Compound, System, Functional, Remark, Result
reaction H2* → 2 H* on Rh(111) precovered with 1.9 hfac per nm², "1.57 nm² cell, hfac: hexafluoroacetylacetonate", optB88-vdW//rev-vdW-DF2, the same calculation in rev-vdW-DF2 missed its lab check on clean surfaces' barriers, transition-state energy relative to the adsorbed reactant 0.07 eV; E_TS − E(separately adsorbed products) 0.48 eV; transition-state energy referenced to the vapor-phase reactant -0.30 eV
Al(CH3CH(CH2)CH3)(acac)* decomposition to Al(CH3CH(CH2)CH3)* + acac* over RuAl(110) (Al/Ru-terminated), acac: acetylacetonate, optB88-vdW//rev-vdW-DF2, the same calculation in rev-vdW-DF2 missed its lab check; DFT didn't follow the whole path, transition-state energy relative to the adsorbed reactant 0.85 eV
"cleavage of iodine from surface-bound AlI2, with AlI and I both staying adsorbed, on NiAl(100) terminated by aluminum", -, optB88-vdW//rev-vdW-DF2, the same calculation in rev-vdW-DF2 missed its lab check; an adsorbate has partly split, transition-state energy relative to the adsorbed reactant 0.13 eV
reaction CoH(PF3)4* → Co(PF3)4* + H* on Si-terminated CoSi2(111) precovered with 4.0 CH3 per nm², slab area 1.49 × 10⁻¹⁴ cm² per cell, optB88-vdW//rev-vdW-DF2, the same calculation in rev-vdW-DF2 missed its lab check on clean surfaces' barriers; the saddle has no imaginary mode on a rigid slab, "transition-state energy relative to the adsorbed reactant 0.28 eV; transition-state energy referenced to the vapor-phase reactant -0.55 eV; ΔE_a,app (covered − clean), with gas-phase reference states -0.69 eV"
the reaction CCH2CCHCHCC* → CCHCHCC* + CH2C* on Ir(100), -, r2SCAN+rVV10//rev-vdW-DF2, "the same calculation in rev-vdW-DF2 missed its lab check; the barrier may be too low, as DFT didn't follow the whole path", transition-state energy relative to the adsorbed reactant 1.24 eV
dissociation of adsorbed SiCl2I to adsorbed SiClI and Cl on Sc/Si-terminated ScSi(010) (unit cell with c < a < b), -, optB88-vdW//rev-vdW-DF2, the same calculation in rev-vdW-DF2 missed its lab check, transition-state energy relative to the adsorbed reactant 0.12 eV
the reaction Cu(hfac)(cod)* → Cu(hfac)* + cod* on Al-terminated θ-CuAl2(001) precovered with 15.9 Al per nm², "1.83 nm² cell, cod: 1,5-cyclooctadiene, hfac: hexafluoroacetylacetonate", RPBE//rev-vdW-DF2, the surface itself rearranges; the saddle has no imaginary mode on a rigid slab, transition-state energy relative to the adsorbed reactant 0.62 eV
the reaction SiClI2* → SiClI* + I* on Si-terminated HfSi(210) (axes b < c < a), -, optB88-vdW//rev-vdW-DF2, the same calculation in rev-vdW-DF2 missed its lab check, transition-state energy relative to the adsorbed reactant 0.05 eV